Simulation summary

crystal & case & functional & remark & soft-mode frequency along the a axis [cm^-1] & ω_soft (E ∥ b) [cm^-1] & polar soft-mode frequency ω_SM along c [cm^-1] & Δε_soft/ε_ion along a & b-axis soft-mode contribution normalized to the b-axis ionic dielectric constant & Δε_soft/ε_ion along c \\
\hline
Ruddlesden-Popper-type Sr4Ti3O10 with barium substituting for 1 of the strontium atoms in 2 formula units & stress-free, space group Amm2, the ideal Ruddlesden-Popper cell's axes a ≤ b & r2SCAN+rVV10 & this method missed its lab check & 54 & 54 & 186 & 0.42 & 0.42 & 0.22 \\
perovskite (SrTiO3)_8 containing 1 Sr-site Bi and 1 Ti-site Sc & one quasi-random cell, stress-free, space group R3, pseudocubic axes a ≤ b ≤ c & r2SCAN+rVV10 & this method missed its lab check; the cell is polar, so this may be a frozen ferroelectric's response; omits the quantum motion that keeps real SrTiO3 non-polar & 45 & 45 & 45 & 0.23 & 0.23 & 0.23 \\
rutile TiO2 with 1 Ti replaced by In and 1 by V in a supercell of 16 formula units & most stable ordering identified (Cm), optimized at zero stress, undistorted rutile axes labeled so that a ≤ b & DFT (LDA) & the same calculation in r2SCAN+rVV10 missed its lab check; the cell is polar, so this may be a frozen ferroelectric's response; undoped rutile TiO2 comes out much too soft & 124 & 124 & 86 & 0.14 & 0.14 & 0.24 \\
perovskite-phase PbTiO3 with Zr occupying 2 of the Ti sites in 8 formula units & unstressed P4mm structure, one quasi-random configuration, a ≤ b ≤ c in pseudocubic notation & DFT (LDA) & the same calculation in r2SCAN+rVV10 missed its lab check; functionals give different forms of the perovskite cell; the cell is polar, so this may be a frozen ferroelectric's response & 67 & 67 & 144 & 0.71 & 0.71 & 0.13 \\
Al-substituted perovskite SrZrO3 (1 Al_Zr + 1 H_i per 8 f.u.) & minimum-energy configuration among those sampled, fully optimized, P1 symmetry, a ≤ b ≤ c in pseudocubic notation & DFT-PBEsol & the same calculation in r2SCAN+rVV10 missed its lab check; the cell is polar, so this may be a frozen ferroelectric's response & 57 & 57 & 66 & 0.12 & 0.14 & 0.10 \\
perovskite PbTiO3 & (110) film at +2% biaxial strain, space group P1, pseudocubic axes a ≤ b & DFT (LDA) & the same calculation in r2SCAN+rVV10 missed its lab check; the cell is polar, so this may be a frozen ferroelectric's response; one mode may be slightly unstable; r2SCAN+rVV10 missed a lab check of how strain shifts anatase's soft mode & 40 & 40 & 40 & 0.47 & 0.69 & 0.89 \\
perovskite BaZrO3 with 1 Al_Zr and 1 Ta_Zr substitutions in 8 formula units & minimum-energy configuration among those sampled, fully optimized, P4/m symmetry, a ≤ b ≤ c in pseudocubic notation & DFT (LDA) & the same calculation in r2SCAN+rVV10 missed its lab check; its symmetry isn't settled & 113 & 113 & 114 & 0.61 & 0.61 & 0.63 \\
rutile TiO2/SnO2 (101) superlattice & period of 1 + 3 cation planes, relaxed to zero stress, Pc symmetry, axes referred to ideal rutile & DFT-PBEsol & the same calculation in r2SCAN+rVV10 missed its lab check; undoped rutile TiO2 comes out much too soft & 217 & 94 & 384 & 0.21 & 0.28 & 0.22 \\